amorphous InGaZnO₄ with an amorphous Al₂O₃ overlayer, added F atom (bonded to 2 Al at 1.89 to 1.91 Å with an angle of 135°; 0.7 Å into the amorphous Al2O3 from the interface) at an O vacancy with added F (charge +1; 0.7 Å into the amorphous Al2O3 from the interface) in a stack
functional: HSE06 hybrid DFT
remark: one small model of the interface; includes a wider rearrangement of the stack
q_IAO(F) in the ground state: -0.50 e

Si(001)–Si₃N₄ interface, added F atom (bonded to 1 Si at 1.62 Å; 0.2 Å into the Si from the interface) at an N vacancy with added 2 F (charge 0; spin moment 1 μB; at the interface) in a stack
functional: HSE06 hybrid DFT
remark: one small model of the interface
q_IAO(F) in the ground state: -0.55 e

amorphous SiO2 on amorphous InGaZnO4, added F atom (bonded to 1 Si at 1.57 Å; 5.7 Å into the amorphous SiO2 from the interface) at an O vacancy with added F (charge +1; 5.7 Å into the amorphous SiO2 from the interface) in a stack
functional: HSE06 hybrid DFT
remark: one small model of the interface
q_IAO(F) in the ground state: -0.53 e

amorphous HfO2 on amorphous SiO2, added F atom (bonded to 1 Si at 1.63 Å and 1 Hf at 2.34 Å with an angle of 124°; 0.1 Å into the amorphous HfO2 from the interface) at an O vacancy with added 2 F (charge 0; 0.5 Å into the amorphous HfO2 from the interface) in a stack
functional: HSE06 hybrid DFT
remark: one small model of the interface; includes a wider rearrangement of the stack
q_IAO(F) in the ground state: -0.49 e